Relaxed structures from a DFT study of Fe on Al's site in Al4Sb3As (P-43m)

They can include metastable forms and reference structures, such as a clean host or a free molecule. Learned potentials proposed many of the starting structures, and made any amorphous part.

A periodic cell (Al23As6FeSb18, charge -1, atomic moments summing to 3.5 μB), relaxed in r2SCAN+rVV10 with forces of up to 0.13 eV/Å left:
48
Lattice="-6.0351 -6.0351 6.0351 -6.0351 6.0351 6.0351 -6.0351 0 -12.0703" pbc="T T T"
Sb -9.035 0.003 -9.054
Al -10.586 -1.446 -7.46
Al -7.448 1.487 -7.514
As -6.024 0.013 -6.052
Sb -9.09 -3.023 -5.964
As -12.066 0.007 -6.033
Sb -9.04 3.019 -6.038
Fe -10.678 -4.643 -4.65
Al -13.49 -1.447 -4.551
Al -7.481 -1.436 -4.613
Al -10.617 1.459 -4.583
Al -4.586 1.452 -4.6
Sb -11.992 -3.028 -3.059
Sb -6.042 -3.012 -3.017
Sb -15.085 0.003 -3.001
Sb -9.045 0.004 -3.013
Sb -3.019 0.002 -3.027
Sb -12.073 3.021 -3.006
Al -4.582 -1.455 -1.453
Al -10.59 4.611 -1.471
Al -10.641 -1.437 -1.447
Al -7.477 1.45 -1.446
Al -13.544 1.486 -1.412
Sb -9.045 -3.01 -0.006
As -12.081 0.008 0.011
As -6.028 -0.005 -0.001
Sb -9.056 3.015 -0.001
Al -4.571 1.439 1.442
Al -7.482 4.578 1.447
Al -7.475 -1.454 1.454
Al -13.536 -1.428 1.48
Al -10.63 1.45 1.451
Sb -12.063 -3.017 3.019
Sb -6.026 -3.013 3.035
Sb -9.053 -0.001 3.019
Sb -15.125 0.056 2.975
Sb -6.03 3.002 3.006
Al -7.473 -4.608 4.593
Al -10.614 -1.457 4.598
Al -13.533 1.427 4.571
Al -7.48 1.445 4.591
Al -4.6 4.578 4.589
Sb -9.031 -3.014 6.044
As -12.074 -0.004 6.036
Sb -9.066 3.001 6.04
As -6.051 6.003 6.018
Al -10.629 1.436 7.498
Al -7.481 4.577 7.467

A periodic cell (Al23As6FeSb18, charge +1, atomic moments summing to 3.5 μB), relaxed in r2SCAN+rVV10:
48
Lattice="-6.0351 -6.0351 6.0351 -6.0351 6.0351 6.0351 -6.0351 0 -12.0703" pbc="T T T"
Sb -9.059 -0.039 -9.005
Al -7.507 1.449 -7.462
Al -10.658 -1.497 -7.425
Sb -9.021 -3.121 -5.953
As -12.069 -0.009 -6.011
As -6.06 0.022 -6.02
Sb -9.072 3.037 -6.039
Fe -10.692 -4.635 -4.655
Al -13.491 -1.494 -4.591
Al -7.464 -1.448 -4.56
Al -10.615 1.447 -4.579
Al -4.604 1.475 -4.577
Sb -12 -3.097 -3.018
Sb -15.062 -0.032 -3.017
Sb -9.042 0.005 -3.018
Sb -3.042 0.001 -3.028
Sb -12.077 3.038 -3.034
Al -13.482 1.42 -1.47
Al -7.475 1.462 -1.453
Al -10.686 4.656 -1.477
Al -10.579 -1.462 -1.445
Al -4.585 -1.437 -1.438
Sb -9.049 3.083 -0.058
Sb -9.033 -3.017 0.026
As -12.026 0.005 -0.03
As -6.038 0.008 -0.002
Al -13.509 -1.409 1.385
Al -1.473 -1.445 1.438
Al -10.594 1.474 1.418
Al -7.486 4.606 1.443
Al -7.459 -1.44 1.464
Al -4.596 1.423 1.476
Sb -12.095 -2.967 3.017
Sb -6.033 -3.044 3.031
Sb -9.046 0.01 3.006
Sb -15.091 0.116 2.963
Sb -12.035 3.02 3.015
Sb -6.054 3.015 3.008
Al -7.51 -4.6 4.577
Al -10.607 -1.441 4.595
Al -7.481 1.442 4.593
Al -13.471 1.489 4.619
Al -4.607 4.588 4.571
Sb -9.06 -3.04 6.047
As -12.059 0.001 6.039
Sb -9.059 3.01 6.034
As -6.052 6.027 6.02
Al -10.601 1.436 7.491

A periodic cell (Al23As6FeSb18, charge +3, atomic moments summing to 2.5 μB), relaxed in r2SCAN+rVV10 with forces of up to 0.21 eV/Å left:
48
Lattice="-6.0351 -6.0351 6.0351 -6.0351 6.0351 6.0351 -6.0351 0 -12.0703" pbc="T T T"
Sb -9.054 -0.045 -9.013
Al -7.482 1.4 -7.469
Sb -9.045 3.028 -6.056
As -12.071 0.033 -6.028
As -6.046 0.012 -6.006
Sb -9.099 -3.097 -5.924
Fe -10.687 -4.684 -4.67
Al -10.616 1.463 -4.574
Al -4.622 1.482 -4.565
Al -7.467 -1.433 -4.541
Sb -11.946 -3.105 -3.086
Sb -15.052 -0.046 -3.014
Sb -9.035 0.023 -3.013
Sb -3.052 0.002 -3.027
Sb -12.094 3.034 -3.002
Al -10.548 -1.432 -1.433
Al -4.591 -1.428 -1.432
Al -13.501 1.397 -1.446
Al -7.46 1.463 -1.432
Al -10.689 4.635 -1.444
Sb -9.038 -3.046 0.023
As -12.029 0.001 -0.021
As -6.035 0.001 -0.002
As -0.023 -0.007 -0.013
Sb -9.031 3.075 -0.039
Al -1.481 -1.462 1.445
Al -13.498 -1.408 1.383
Al -7.456 -1.428 1.449
Al -10.591 1.47 1.41
Al -4.606 1.424 1.479
Al -7.477 4.631 1.452
Sb -6.031 -3.063 3.01
Sb -12.098 -2.961 3.038
Sb -9.041 0.005 3
Sb -15.133 0.134 2.966
Sb -12.033 3.002 3.012
Sb -6.06 3.013 3.008
Al -7.511 -4.588 4.573
Al -4.67 -1.457 4.62
Al -10.606 -1.419 4.596
Al -13.446 1.476 4.636
Al -7.495 1.459 4.578
Al -4.594 4.585 4.57
Sb -9.067 -3.051 6.045
As -12.05 -0.006 6.048
Sb -9.065 3.006 6.024
Al -7.444 -1.46 7.421
Al -10.589 1.427 7.479

A periodic cell (Al23As6FeSb18, charge +3, atomic moments summing to 3.5 μB), relaxed in r2SCAN+rVV10 with forces of up to 0.17 eV/Å left:
48
Lattice="-6.0351 -6.0351 6.0351 -6.0351 6.0351 6.0351 -6.0351 0 -12.0703" pbc="T T T"
Sb -9.055 -0.046 -9.017
Al -7.468 1.41 -7.47
Sb -9.047 3.022 -6.056
As -12.07 0.029 -6.032
As -6.043 0.015 -6.011
Sb -9.073 -3.084 -5.924
Fe -10.702 -4.655 -4.677
Al -10.618 1.446 -4.579
Al -4.602 1.487 -4.569
Al -7.456 -1.427 -4.537
Sb -11.955 -3.072 -3.062
Sb -15.05 -0.042 -3.006
Sb -9.035 0.02 -3.012
Sb -3.051 -0.002 -3.033
Sb -12.092 3.023 -3.009
Al -10.69 4.643 -1.451
Al -10.553 -1.436 -1.429
Al -4.589 -1.424 -1.429
Al -13.488 1.4 -1.426
Al -7.47 1.463 -1.438
Sb -9.028 -3.029 0.024
As -12.018 0.003 -0.009
As -6.043 0 0
Sb -9.044 3.071 -0.049
Al -1.47 -1.455 1.443
Al -13.502 -1.398 1.381
Al -10.581 1.473 1.43
Al -7.482 4.624 1.442
Al -7.454 -1.44 1.455
Al -4.616 1.421 1.472
Sb -6.03 -3.072 3.028
Sb -12.106 -2.971 3.024
Sb -9.033 -0.001 3.014
Sb -15.141 0.134 2.952
Sb -12.03 3.006 3.018
Sb -6.057 3.014 3.007
Al -7.505 -4.624 4.585
Al -4.665 -1.468 4.633
Al -10.617 -1.42 4.591
Al -13.473 1.483 4.615
Al -7.49 1.455 4.58
Al -4.609 4.588 4.57
Sb -9.069 -3.054 6.04
As -12.066 -0.003 6.032
Sb -9.062 3.005 6.029
As -6.048 6.019 6.031
Al -7.443 -1.459 7.415
Al -10.602 1.42 7.467

A periodic cell (Al23As6FeSb18, charge -3, atomic moments summing to 2.5 μB), relaxed in r2SCAN+rVV10 with forces of up to 0.29 eV/Å left:
48
Lattice="-6.0351 -6.0351 6.0351 -6.0351 6.0351 6.0351 -6.0351 0 -12.0703" pbc="T T T"
Sb -9.019 0.007 -9.052
Al -10.568 -1.458 -7.468
Al -7.458 1.535 -7.504
As -6.046 0.012 -6.057
As -12.043 -5.999 -6.015
Sb -9.125 -3.075 -5.974
As -12.06 -0.002 -6.026
Sb -9.05 3.046 -6.025
Al -7.501 -1.474 -4.651
Fe -10.658 -4.637 -4.629
Al -4.598 1.445 -4.616
Al -10.617 1.477 -4.585
Al -13.492 -1.466 -4.534
Sb -11.995 -3.074 -3.086
Sb -6.053 -3.008 -3.009
Sb -15.08 -0.003 -2.985
Sb -9.053 -0.015 -3.029
Sb -3.022 0.011 -3.04
Sb -12.062 3.047 -3.021
Sb -6.031 3.013 -3.01
Al -10.672 -1.462 -1.466
Al -4.576 -1.448 -1.463
Al -7.487 1.42 -1.455
Al -10.572 4.622 -1.465
Al -13.532 1.529 -1.42
Sb -9.046 -3.006 -0.009
As -12.08 0.021 0
As -6.019 -0.013 -0.002
Sb -9.051 3.006 0.001
Al -4.559 1.429 1.44
Al -13.533 -1.408 1.5
Al -7.482 -1.444 1.452
Al -10.641 1.449 1.454
Al -7.48 4.577 1.457
Sb -6.035 -3.015 3.031
Sb -9.052 0.006 3.024
Sb -15.139 0.073 2.966
Sb -6.02 2.993 3.006
Al -7.458 -4.629 4.605
Al -10.611 -1.45 4.602
Al -13.541 1.399 4.572
Al -7.466 1.439 4.604
Al -4.633 4.599 4.613
Sb -9.029 -3.019 6.035
As -12.069 -0.017 6.049
Sb -9.067 2.997 6.045
Al -7.458 4.606 7.434
Al -10.625 1.418 7.51

A periodic cell (Al23As6FeSb18, charge -2, atomic moments summing to 2.7 μB), relaxed in r2SCAN+rVV10 with forces of up to 0.18 eV/Å left:
48
Lattice="-6.0351 -6.0351 6.0351 -6.0351 6.0351 6.0351 -6.0351 0 -12.0703" pbc="T T T"
Sb -9.028 0.005 -9.065
Al -10.56 -1.452 -7.463
Al -7.454 1.504 -7.512
As -6.032 0.008 -6.055
As -12.037 -6.007 -6.006
Sb -9.104 -3.057 -5.971
As -12.062 -0.005 -6.032
Sb -9.05 3.025 -6.034
Fe -10.652 -4.611 -4.618
Al -7.501 -1.454 -4.642
Al -4.586 1.445 -4.608
Al -10.618 1.46 -4.586
Al -13.489 -1.454 -4.528
Sb -11.997 -3.058 -3.068
Sb -6.059 -3.011 -3.014
Sb -15.089 0.003 -2.994
Sb -9.053 -0.01 -3.019
Sb -3.016 0.003 -3.029
Sb -12.068 3.025 -3.02
Al -10.674 -1.452 -1.461
Al -4.581 -1.462 -1.458
Al -7.485 1.443 -1.455
Al -10.584 4.615 -1.48
Al -13.541 1.505 -1.419
Sb -9.048 -3.009 -0.014
As -12.086 0.011 0.01
As -6.029 -0.005 -0.005
Sb -9.061 3.008 0.001
Al -4.564 1.443 1.437
Al -7.482 4.57 1.448
Al -7.477 -1.461 1.452
Al -13.551 -1.419 1.49
Al -10.641 1.45 1.455
Sb -12.064 -3.023 3.012
Sb -6.029 -3.011 3.039
Sb -9.053 0 3.019
Sb -15.14 0.068 2.967
Sb -6.02 3.003 3.009
Al -7.453 -4.63 4.608
Al -10.614 -1.462 4.598
Al -13.544 1.402 4.567
Al -7.471 1.443 4.596
Al -4.621 4.605 4.615
Sb -9.023 -3.013 6.036
As -12.068 -0.005 6.043
Sb -9.059 3.004 6.044
Al -7.452 4.604 7.443
Al -10.626 1.439 7.505

A periodic cell (Al23As6FeSb18, atomic moments summing to 4.1 μB), relaxed in r2SCAN+rVV10:
48
Lattice="-6.0351 -6.0351 6.0351 -6.0351 6.0351 6.0351 -6.0351 0 -12.0703" pbc="T T T"
Sb -9.046 -0.009 -9.044
Al -10.623 -1.454 -7.467
Al -7.469 1.456 -7.495
Sb -9.077 -3.037 -5.982
As -12.068 0.007 -6.033
As -6.036 0.007 -6.038
Sb -9.045 3.021 -6.041
Fe -10.659 -4.629 -4.632
Al -13.497 -1.455 -4.583
Al -7.478 -1.44 -4.584
Al -10.618 1.454 -4.584
Al -4.593 1.457 -4.589
Sb -12.006 -3.043 -3.047
Sb -15.078 -0.009 -3.012
Sb -9.046 0.01 -3.014
Sb -3.025 0.001 -3.025
Sb -12.077 3.021 -3.012
Al -10.626 4.606 -1.461
Al -10.611 -1.441 -1.443
Al -4.585 -1.448 -1.449
Al -13.525 1.454 -1.434
Al -7.474 1.453 -1.445
Sb -9.045 -3.015 0.006
As -12.066 0.004 -0.001
As -6.031 -0.002 0
Sb -9.05 3.03 -0.014
Al -13.525 -1.431 1.447
Al -10.615 1.454 1.442
Al -7.484 4.588 1.446
Al -7.472 -1.448 1.454
Al -4.583 1.441 1.452
Sb -12.074 -3.004 3.02
Sb -6.031 -3.024 3.025
Sb -9.049 0.001 3.015
Sb -15.11 0.054 2.994
Sb -12.063 3.019 3.015
Sb -6.037 3.013 3.01
Al -7.485 -4.599 4.586
Al -10.613 -1.449 4.593
Al -7.483 1.449 4.587
Al -13.508 1.452 4.593
Al -4.593 4.582 4.585
Sb -9.045 -3.021 6.041
As -12.068 -0.004 6.037
Sb -9.059 3.012 6.035
As -6.042 6.022 6.025
Al -10.618 1.44 7.488
Al -7.486 4.582 7.475

A periodic cell (Al23As6FeSb18, charge +2, atomic moments summing to 3 μB), relaxed in r2SCAN+rVV10 with forces of up to 0.16 eV/Å left:
48
Lattice="-6.0351 -6.0351 6.0351 -6.0351 6.0351 6.0351 -6.0351 0 -12.0703" pbc="T T T"
Sb -9.051 -0.043 -9.012
Al -7.477 1.411 -7.468
Sb -9.046 3.032 -6.055
As -12.071 0.03 -6.025
As -6.039 0.019 -6.011
Sb -9.077 -3.087 -5.931
Fe -10.706 -4.66 -4.674
Al -10.613 1.458 -4.576
Al -4.602 1.486 -4.568
Al -7.459 -1.43 -4.546
Sb -11.958 -3.076 -3.057
Sb -15.056 -0.041 -3.01
Sb -9.036 0.023 -3.012
Sb -3.05 -0.004 -3.03
Sb -12.095 3.033 -3.01
Al -10.688 4.631 -1.458
Al -10.558 -1.437 -1.43
Al -4.592 -1.431 -1.433
Al -13.496 1.398 -1.439
Al -7.465 1.469 -1.439
Sb -9.03 -3.024 0.023
As -12.027 0.006 -0.012
As -6.04 0.003 0.004
Sb -9.038 3.081 -0.049
Al -13.502 -1.418 1.386
Al -10.583 1.475 1.421
Al -7.483 4.615 1.443
Al -7.456 -1.442 1.465
Al -4.599 1.429 1.477
Sb -6.033 -3.059 3.03
Sb -12.095 -2.962 3.029
Sb -9.044 0.004 3.004
Sb -15.13 0.122 2.955
Sb -12.037 3.009 3.012
Sb -6.058 3.017 3.003
Al -7.516 -4.61 4.573
Al -4.662 -1.469 4.628
Al -10.603 -1.435 4.595
Al -13.469 1.48 4.621
Al -7.495 1.454 4.576
Al -4.598 4.569 4.567
Sb -9.054 -3.046 6.046
As -12.056 -0.004 6.039
Sb -9.069 3.004 6.026
As -6.052 6.016 6.02
Al -7.45 -1.466 7.43
Al -10.599 1.428 7.486
Al -7.514 4.568 7.474

A periodic cell (Al23As6FeSb18, charge +2, atomic moments summing to 4 μB), relaxed in r2SCAN+rVV10 with forces of up to 0.11 eV/Å left:
48
Lattice="-6.0351 -6.0351 6.0351 -6.0351 6.0351 6.0351 -6.0351 0 -12.0703" pbc="T T T"
Sb -9.06 -0.042 -9.008
Al -7.501 1.453 -7.46
Al -10.658 -1.492 -7.417
As -12.067 -0.008 -6.013
As -6.061 0.02 -6.02
Sb -9.076 3.027 -6.038
Sb -9.014 -3.124 -5.949
Fe -10.693 -4.632 -4.659
Al -13.483 -1.479 -4.595
Al -7.461 -1.441 -4.555
Al -10.619 1.438 -4.58
Al -4.6 1.476 -4.575
Sb -12.002 -3.095 -3.019
Sb -15.063 -0.031 -3.016
Sb -9.041 0.003 -3.018
Sb -3.039 0.001 -3.026
Sb -12.075 3.027 -3.032
Al -13.475 1.421 -1.46
Al -7.482 1.459 -1.455
Al -10.689 4.67 -1.475
Al -10.576 -1.457 -1.445
Al -4.581 -1.432 -1.436
Sb -9.053 3.077 -0.061
Sb -9.031 -3.025 0.027
As -12.019 0.001 -0.026
As -6.043 0.003 -0.008
Al -13.508 -1.394 1.381
Al -1.469 -1.437 1.439
Al -10.59 1.475 1.423
Al -7.486 4.615 1.44
Al -7.459 -1.433 1.458
Al -4.611 1.415 1.466
Sb -6.03 -3.052 3.032
Sb -12.103 -2.977 3.013
Sb -9.039 0.008 3.015
Sb -15.098 0.123 2.955
Sb -12.028 3.014 3.018
Sb -6.053 3.009 3.01
Al -7.499 -4.613 4.587
Al -10.618 -1.427 4.593
Al -7.477 1.441 4.599
Al -13.476 1.489 4.611
Sb -9.064 -3.046 6.046
As -12.067 0.002 6.033
Sb -9.056 3.006 6.036
As -6.05 6.024 6.027
Al -10.607 1.43 7.478
Al -10.648 -1.433 10.608

A periodic cell (Al47As12FeSb36, charge +1, atomic moments summing to 3.5 μB), relaxed in r2SCAN+rVV10:
96
Lattice="6.0351 12.0703 6.0351 6.0351 6.0351 -12.0703 -6.0351 12.0703 -6.0351" pbc="T T T"
Al 1.454 16.66 -13.541
Sb 3.027 9.044 -12.071
As 0.003 12.065 -12.068
Sb -3.012 15.082 -12.07
Sb 3.015 15.094 -12.073
As 0.022 18.09 -12.065
Sb 3.029 21.112 -12.062
Al 4.609 10.603 -10.633
Al 1.449 13.496 -10.616
Al -1.441 16.641 -10.623
Al 4.596 16.651 -10.625
Al 1.457 19.543 -10.616
Al 4.598 22.689 -10.618
Sb 6.105 9.037 -9.082
Sb 6.04 15.077 -9.053
Sb 3.024 18.092 -9.051
Sb 3.023 24.133 -9.052
Sb 6.036 27.156 -9.057
Sb 0.004 9.046 -9.05
Sb 3.033 12.05 -9.047
Sb -0.01 15.075 -9.027
Sb 0.01 21.112 -9.048
Sb 6.04 21.116 -9.047
Al 4.624 7.441 -7.503
Al 1.453 10.606 -7.481
Al 7.5 10.621 -7.466
Al -1.461 13.476 -7.453
Al 4.597 13.507 -7.484
Al 1.456 16.646 -7.477
Al 7.481 16.652 -7.483
Al 4.589 19.545 -7.481
Al 1.451 22.688 -7.478
Al 7.486 22.685 -7.478
Al 4.591 25.581 -7.483
Sb 3.051 9.037 -6.053
As 0.004 6.029 -6.032
As 0.012 12.055 -6.019
As 6.038 12.063 -6.029
Sb -3.036 15.072 -5.97
Sb 3.028 15.078 -6.032
Sb 9.05 15.075 -6.04
As 0.012 18.099 -6.035
As 6.037 18.099 -6.033
Sb 3.024 21.119 -6.032
Al 1.461 7.461 -4.59
Al -1.46 10.623 -4.586
Al 4.599 10.609 -4.585
Fe -4.633 13.472 -4.638
Al 1.462 13.508 -4.584
Al 7.487 13.509 -4.583
Al 10.622 16.642 -4.602
Al -1.424 16.658 -4.572
Al 4.595 16.653 -4.586
Al 1.456 19.545 -4.584
Al 7.484 19.547 -4.592
Al 4.591 22.688 -4.583
Sb -3.052 12.142 -3.061
Sb 0.002 3.009 -3.009
Sb -3.013 6.025 -3.014
Sb 3.03 6.016 -3.006
Sb 0.004 9.054 -3.023
Sb 3.026 12.056 -3.015
Sb 0.014 15.076 -3.01
Sb 6.04 15.084 -3.013
Sb -3.01 18.099 -3.014
Sb 3.023 18.099 -3.011
Sb 9.06 18.098 -3.027
Sb -0.002 21.111 -3.022
Sb 3.01 24.133 -3.012
Al 1.444 4.564 -1.43
Al -1.445 7.472 -1.449
Al 4.593 7.471 -1.442
Al 1.452 10.614 -1.445
Al -1.44 13.505 -1.445
Al 4.593 13.509 -1.447
Al 1.457 16.653 -1.439
Al 7.489 16.654 -1.446
Al -1.441 19.542 -1.443
Al 4.592 19.547 -1.445
Al 1.436 22.677 -1.448
As 0.007 6.034 0
Sb 3.023 9.042 0
As 0.006 12.061 0
As 6.041 12.065 0.002
Sb 3.027 15.08 0.005
As 0.009 18.1 0.005
Sb 3.017 21.12 0.001
Al 1.455 7.473 1.449
Al 4.59 10.617 1.444
Al 1.447 13.513 1.444
Al 7.482 13.513 1.448
Al 4.595 16.65 1.451
Al 1.453 19.546 1.451
Sb 3.01 12.058 3.009
Al 4.581 13.493 4.578
As 6.027 12.061 6.025

A periodic cell (Al47As12FeSb36, charge -1, atomic moments summing to 3.4 μB), relaxed in r2SCAN+rVV10:
96
Lattice="6.0351 12.0703 6.0351 6.0351 6.0351 -12.0703 -6.0351 12.0703 -6.0351" pbc="T T T"
Fe 1.385 19.493 -16.714
Sb 0.004 15.105 -15.091
Sb 2.978 18.181 -15.111
Al 1.476 16.687 -13.538
Sb 3.034 9.049 -12.068
As 0.003 12.07 -12.072
Sb 3.014 15.086 -12.079
As 0.002 18.11 -12.079
Sb 3.021 21.131 -12.078
Al 4.626 10.591 -10.593
Al 1.456 13.517 -10.624
Al -1.44 16.667 -10.629
Al 4.585 16.653 -10.628
Al 1.45 19.558 -10.635
Al 4.587 22.693 -10.624
Sb 3.035 6.04 -9.054
Sb 6.104 9.011 -9.073
Sb 0.003 9.055 -9.053
Sb 3.021 12.057 -9.06
Sb -0.002 15.084 -9.064
Sb 6.034 15.083 -9.057
Sb 3.018 18.108 -9.058
Sb 6.042 21.128 -9.051
Sb 3.022 24.146 -9.051
Sb -3.016 12.075 -9.04
Al 4.609 7.518 -7.498
Al 1.441 10.634 -7.475
Al 7.458 10.617 -7.489
Al 4.581 13.514 -7.486
Al -1.469 13.559 -7.461
Al 1.444 16.654 -7.495
Al 7.481 16.653 -7.486
Al 4.589 19.555 -7.486
Al 1.448 22.695 -7.485
Al 7.496 22.69 -7.474
Al 4.597 25.599 -7.487
Sb 3.019 3.019 -6.034
As 0 6.037 -6.036
Sb -3.021 9.07 -6.034
Sb 3.009 9.053 -6.039
As -0.013 12.078 -6.034
As 6.027 12.073 -6.028
Sb -3.059 15.044 -5.975
Sb 3.014 15.088 -6.037
Sb 9.042 15.077 -6.033
As -0.001 18.099 -6.046
As 6.038 18.107 -6.034
Sb 3.021 21.127 -6.035
Al 1.442 7.491 -4.584
Al 4.578 10.622 -4.589
Al -1.481 10.663 -4.561
Al 1.435 13.523 -4.587
Al 7.474 13.515 -4.585
Al -1.467 16.641 -4.617
Al 4.586 16.659 -4.588
Al 10.626 16.662 -4.615
Al 1.447 19.543 -4.602
Al 7.494 19.555 -4.585
Al 4.585 22.702 -4.58
Sb 0.005 3.019 -3.006
Sb -3.016 6.038 -3.019
Sb 3.011 6.033 -3.026
Sb -0.016 9.06 -3.024
Sb 6.035 9.054 -3.021
Sb 3.013 12.075 -3.018
Sb -0.011 15.095 -3.018
Sb 6.037 15.094 -3.013
Sb -3.015 18.092 -3.016
Sb 3.019 18.11 -3.016
Sb 0.001 21.108 -3.038
Al 4.584 7.478 -1.458
Al 1.441 10.62 -1.451
Al -1.456 13.501 -1.456
Al 1.444 16.657 -1.452
Al 7.493 16.669 -1.45
Al -1.453 19.551 -1.456
Al 1.421 22.69 -1.458
Al 1.486 4.566 -1.422
Al -1.441 7.479 -1.442
Al 4.585 13.52 -1.447
Al 4.584 19.565 -1.441
As 0.005 6.022 0
Sb 3.013 9.047 -0.007
As 0 12.068 0
As 6.037 12.072 0.001
Sb 3.019 15.094 0.002
As 0.002 18.109 0
Al 1.45 7.469 1.449
Al 4.583 10.617 1.441
Al 1.442 13.517 1.44
Al 1.449 19.564 1.448
Al 7.486 13.52 1.457
Al 4.597 16.656 1.456
Sb 3.004 12.068 3.001
Al 4.585 13.492 4.578
As 6.009 12.045 5.997

A periodic cell (Al47As12FeSb36, atomic moments summing to 4.1 μB), relaxed in r2SCAN+rVV10:
96
Lattice="6.0351 12.0703 6.0351 6.0351 6.0351 -12.0703 -6.0351 12.0703 -6.0351" pbc="T T T"
Sb 0 15.095 -15.091
Al 1.45 16.677 -13.534
Sb 3.023 9.05 -12.068
As 0.001 12.07 -12.068
Sb -3.016 15.088 -12.069
Sb 3.015 15.096 -12.082
As -0.001 18.106 -12.072
Sb 3.016 21.123 -12.066
Al 4.607 10.606 -10.619
Al 1.451 13.52 -10.626
Al -1.447 16.658 -10.621
Al 4.585 16.656 -10.627
Al 1.446 19.552 -10.622
Al 4.589 22.694 -10.621
Sb 3.025 6.037 -9.054
Sb 6.095 9.028 -9.079
Sb 0.001 9.053 -9.051
Sb 3.025 12.063 -9.06
Sb 6.029 15.085 -9.055
Sb 3.018 18.103 -9.054
Sb 6.038 21.124 -9.051
Sb 3.018 24.141 -9.052
Sb -3.02 12.072 -9.045
Sb -0.007 15.082 -9.049
Al 4.606 7.489 -7.497
Al 1.45 10.622 -7.483
Al 7.482 10.624 -7.479
Al -1.462 13.524 -7.464
Al 4.585 13.514 -7.483
Al 1.446 16.653 -7.486
Al 7.477 16.655 -7.485
Al 4.587 19.553 -7.483
Al 1.447 22.692 -7.482
Al 7.487 22.692 -7.477
Al 4.591 25.591 -7.483
As 0.002 6.035 -6.033
Sb 3.02 9.046 -6.041
Sb -3.02 9.059 -6.035
As -0.001 12.07 -6.036
As 6.032 12.068 -6.032
Sb -3.044 15.063 -5.976
Sb 3.017 15.087 -6.036
Sb 9.044 15.081 -6.04
As 0.003 18.103 -6.038
As 6.035 18.106 -6.034
Sb 3.019 21.125 -6.034
Al 1.445 7.484 -4.584
Al -1.463 10.642 -4.585
Al 4.584 10.618 -4.59
Fe -4.63 13.479 -4.63
Al 1.448 13.516 -4.589
Al 7.48 13.516 -4.585
Al -1.444 16.659 -4.589
Al 4.588 16.657 -4.588
Al 10.617 16.654 -4.6
Al 1.449 19.551 -4.59
Al 7.485 19.553 -4.586
Al 4.586 22.696 -4.583
Sb 0.002 3.014 -3.012
Sb -3.017 6.034 -3.016
Sb 3.012 6.027 -3.011
Sb -0.011 9.061 -3.02
Sb 6.034 9.053 -3.018
Sb -3.045 12.131 -3.045
Sb 3.017 12.068 -3.018
Sb 0.005 15.089 -3.019
Sb 6.036 15.09 -3.016
Sb 3.019 18.106 -3.018
Sb -0.004 21.116 -3.026
Al 1.444 10.621 -1.45
Al 1.435 22.689 -1.451
Al 1.451 4.572 -1.429
Al -1.447 7.482 -1.447
Al 4.588 7.479 -1.45
Al -1.447 13.522 -1.447
Al 4.586 13.518 -1.448
Al 1.449 16.66 -1.446
Al 7.487 16.66 -1.448
Al -1.449 19.55 -1.449
Al 4.587 19.556 -1.444
As 0.002 6.033 0.002
Sb 3.016 9.049 -0.006
As -0.003 12.068 -0.003
As 6.035 12.07 0
Sb 3.018 15.09 0.002
As 0.001 18.106 0.003
Al 1.448 7.483 1.448
Al 4.585 10.62 1.442
Al 1.443 13.519 1.444
Al 7.484 13.518 1.449
Al 4.592 16.656 1.452
Al 1.45 19.556 1.45
Sb 3.016 6.032 3.015
Sb 3.011 12.066 3.01
Al 4.583 13.506 4.585
As 6.021 12.056 6.022

A periodic cell (Al23As6FeSb18, charge +1, net moment 4 μB), relaxed in HSE06:
48
Lattice="-6.0351 -6.0351 6.0351 -6.0351 6.0351 6.0351 -6.0351 0 -12.0703" pbc="T T T"
Sb -9.059 -0.043 -9.008
Al -7.509 1.448 -7.467
Al -10.658 -1.5 -7.424
Sb -8.991 -3.101 -5.958
As -12.071 -0.007 -6.011
As -6.056 0.025 -6.023
Sb -9.072 3.033 -6.042
Fe -10.707 -4.637 -4.659
Al -13.495 -1.494 -4.587
Al -7.459 -1.441 -4.551
Al -10.613 1.45 -4.578
Al -4.598 1.478 -4.578
Sb -12.017 -3.073 -2.996
Sb -15.069 -0.032 -3.018
Sb -9.044 0.006 -3.015
Sb -3.045 0 -3.033
Sb -12.079 3.034 -3.031
Al -13.484 1.413 -1.47
Al -7.478 1.466 -1.457
Al -10.686 4.651 -1.477
Al -10.576 -1.463 -1.444
Al -4.582 -1.439 -1.438
Sb -9.049 3.082 -0.055
Sb -9.033 -3.018 0.023
As -12.024 0.006 -0.025
As -6.039 0.009 -0.001
Al -1.479 -1.459 1.439
Al -13.508 -1.418 1.38
Al -10.593 1.477 1.427
Al -7.487 4.605 1.445
Al -7.464 -1.444 1.464
Al -4.59 1.427 1.471
Sb -12.093 -2.969 3.012
Sb -6.036 -3.041 3.033
Sb -9.043 0.012 3.008
Sb -15.054 0.103 2.987
Sb -12.034 3.024 3.017
Sb -6.053 3.01 2.999
Al -7.521 -4.596 4.568
Al -10.607 -1.442 4.589
Al -7.482 1.449 4.59
Al -13.463 1.497 4.626
Al -4.607 4.575 4.563
Sb -9.059 -3.032 6.043
As -12.055 0.001 6.043
Sb -9.063 3.006 6.034
As -6.074 6.008 6
Al -10.602 1.443 7.497
